| Crystal | Symmetry | System | Functional | Remark | Defect formation energy [eV] |
|---|---|---|---|---|---|
| NbW₅Mo₂ | No. 12 | neutral Mo vacancy, relative to the pure elements, supercell of 24 atoms | PET-OMat-S (machine-learned potential) | - | 3.59 |
| Hf₂VN₃ | No. 164 | neutral vanadium vacancy, relative to the pure elements, supercell of 24 atoms | PBEsol | doubtful | 1.47 |
| Hf₃Ir₂Au₃ | No. 189 | neutral Ir vacancy, relative to the pure elements, supercell of 24 atoms | optB86b-vdW | doubtful: it includes the strain energy of another functional's geometry | 2.09 |
| K₂Hg₂AsSb | No. 156 | neutral interstitial K, relative to the pure elements, supercell of 24 atoms | mBEEF | doubtful: it includes the strain energy of another functional's geometry | 1.06 |
| MoPd5 | Cmmm | neutral Pd-on-Mo antisite, 36-atom cell, Mo-rich | r2SCAN+D3(BJ)-ATM | - | -0.24 |
| RbNaTeBr₆ | No. 149 | neutral O at an interstitial site, relative to the pure elements, supercell of 27 atoms | WC | doubtful: it includes the strain energy of another functional's geometry | -0.01 |
| BaPdZnAl | No. 160 | neutral Zn-on-Al antisite, relative to the pure elements, supercell of 32 atoms | MS1 | doubtful: it includes the strain energy of another functional's geometry | 0.34 |
| Ge5Se2Te3 | Cm | neutral Ge vacancy (site 5 of 5), 30-atom cell, from the pure elements | PBEsol | - | 0.61 |
| LuScCu₂O₂Se₂ | No. 99 | neutral H at an interstitial site, relative to the pure elements, supercell of 32 atoms | PET-OMAD-S (machine-learned potential) | - | 1.21 |
| NaCuZr₂F₁₁ | No. 2 | neutral F vacancy (site 1 of 6), relative to the pure elements, supercell of 30 atoms | r2SCAN | - | 4.11 |
| MgPd14In | P4/mmm | neutral B interstitial, 32-atom cell, from the pure elements | HSE06 | doubtful: it includes the strain energy of another functional's geometry | -0.99 |
| Co₅NiSe₈ | No. 119 | neutral Co vacancy (4-fold site), relative to the pure elements, supercell of 28 atoms | LDA | doubtful: it includes the strain energy of another functional's geometry | 0.50 |
| ScPdGa | No. 187 | neutral Sc vacancy, relative to the pure elements, supercell of 36 atoms | r2SCAN | doubtful | 3.17 |
| Zr₃Cr₂N₅ | No. 12 | neutral Cr vacancy, relative to the pure elements, supercell of 30 atoms | PET-OMat-S (machine-learned potential) | - | -0.03 |
| NaBaGaF₆ | No. 149 | neutral F vacancy, relative to the pure elements, supercell of 27 atoms | r2SCAN | - | 6.05 |
| WMo₃Cu₂Al₁₀ | No. 65 | neutral Cu vacancy, relative to the pure elements, supercell of 32 atoms | rev-vdW-DF2 | doubtful: it includes the strain energy of another functional's geometry | 1.33 |